{"compound": "interstitial hydrogen in amorphous indium zinc oxide (In:Zn = 1:5)", "system": "site average", "method": "r²SCAN", "remark": "a learned potential made the glass; not checked against measurements; the RPA puts such levels lower in energy", "charge transition level ε(+1/-1) below the CBM with the -1 state restricted to the hydride [eV]": -1.14}
{"compound": "aqueous conversion of [Sn(NH3)2(H2O)2]²⁺ (distorted seesaw, singlet) to [Sn(NH3)2(H2O)]²⁺ (trigonal pyramidal, singlet)", "system": "stoichiometry completed with H₂O(l)", "method": "r2SCAN-D4/SMD//B3LYP-D4 with no outer waters", "remark": "not checked against measurements", "ΔG⦵ at 25 °C [kJ mol⁻¹]": 10.7}
{"compound": "cubic PtAl", "space_group": "P2₁3", "system": "antisite aluminum on the platinum sublattice (Al(Pt))", "method": "RPBE + dilute-defect thermodynamics with r2SCAN vibrations", "remark": "not checked against measurements", "log10 ceq (per lattice site) at 400 °C, stoichiometric composition": -14.1, "log10 of the equilibrium defect concentration per lattice site at 400 °C with 0.2 at.% excess Al": -2.7, "log10 of the equilibrium defect concentration per lattice site at 400 °C with 0.2 at.% excess Pt": -21.6}
{"compound": "one tin atom on an unsupported 1H-phase MoS₂ monolayer with one sulfur vacancy on the upper side", "system": "transition state for permeation through the layer", "method": "r2SCAN+rVV10", "vertical displacement from the sheet midplane, upward positive [Å]": -0.72, "electrons lost by Sn according to Bader charge analysis [e]": 0.60, "Hirshfeld atomic spin moment, Sn [μ_B]": 0.06, "total magnetisation [μ_B]": 0, "nearest-neighbour Sn–S distance [Å]": 2.31, "nearest-neighbour Sn–Mo distance [Å]": 2.60}
{"compound": "TiO₂ in the anatase structure", "system": "relaxed to zero stress, I41/amd symmetry", "method": "GGA-PBEsol", "remark": "not checked against measurements", "lowest Γ-point optical phonon frequency (24-atom cell, no LO-TO splitting) [cm⁻¹]": 69, "highest optical phonon frequency at q = 0 (24-atom cell, no non-analytical correction) [cm⁻¹]": 807}
{"compound": "surface reaction CH₃CH* + O* ⟶ CH₃C* + OH* on the W(110) slab", "method": "harmonic transition-state theory on optB88-vdW//rev-vdW-DF2", "remark": "the same calculation in rev-vdW-DF2 missed its lab check on barriers", "lg(kf/s⁻¹) at 200 °C, site-normalised, unit coverages": 1.2, "lg(kf/s⁻¹) at 300 °C, site-normalised, unit coverages": 3.3, "lg(kf/s⁻¹) at 400 °C, site-normalised, unit coverages": 4.8, "log10(k_rev/s⁻¹) at 300 °C, per site at unit coverages": 5.1}
{"compound": "gaseous MoO2(NEt2)⁺", "system": "singlet, cation of: (diethylamido)dioxomolybdenum", "method": "ωB97X-D3(BJ)", "smallest molybdenum–oxygen internuclear separation (central atom to ligand) [Å]": 1.654, "longest Mo–O distance from the central atom to a ligand [Å]": 1.667, "d(Mo–N) [Å]": 1.859, "minimum N-Mo-O angle [°]": 106, "maximum N–Mo–O valence angle [°]": 107, "angle between two Mo–O bonds [°]": 110}
{"compound": "tetragonal (P42/nmc) ZrO2 with Sn on 6.25% of the cation sites and uncompensated vacancies on 1.56% of the O sites", "system": "stress-free, one quasi-random Zr30Sn2O63 cell", "method": "r2SCAN+rVV10", "remark": "not checked against measurements", "calculated electronic band gap (counting any defect levels) [eV]": 3.12}